Simulation summary

Q: What does SCAN+rVV10 give for trigonal Al1 Ga1 In1 N3 [P3m1, trigonal] ((11-20) in-plane biaxial strain of -1%)?
A: The volume is 12.2 Å³/atom.

Task: estimate the r²SCAN+SOC result for orthorhombic Ga1 In1 N1 Sb1 [Pmn21, orthorhombic].
Answer: volume 21.2 Å³/atom

Task: estimate the PBEsol result for CsTlHgS2 [P2/c].
Answer: volume 34.0 Å³/atom

Task: estimate the LDA result for cubic Co1 Hf1 Ru1 Sc1 [F-43m, cubic].
Answer: volume 15.1 Å³/atom

Q: What does r2SCAN give for rhombohedral La1 Si6 Y2 [R-3m, rhombohedral]?
A: The volume is 20.0 Å³/atom.

Task: estimate the r2SCAN result for cubic Co4 Sc1 Ti1 [F-43m, cubic].
Answer: volume 12.4 Å³/atom

Q: What does PBEsol give for orthorhombic Ge1 Sc3 Se2 [Immm, orthorhombic] (uniaxial strain ε = -3% along [100])?
A: The volume is 19.6 Å³/atom.

Q: What does MACE-MPA-0 (machine-learned potential) give for hexagonal As1 La2 Ni2 P1 [P-6m2, hexagonal]?
A: The volume is 20.0 Å³/atom.

Q: What does PET-OMat-S (machine-learned potential) give for Co4N [Pm-3m]?
A: The volume is 10.3 Å³/atom.

Q: What does PBEsol give for tetragonal Cd1 Hg2 Mg1 Te4 [I-42m, tetragonal]?
A: The volume is 34.2 Å³/atom.

Task: estimate the vdW-DF2 result for rhombohedral As2 Te1 Zn1 [R3m, rhombohedral].
Answer: volume 30.0 Å³/atom

Q: What does AM05 give for TiNbNi [I4mm]?
A: The volume is 14.7 Å³/atom.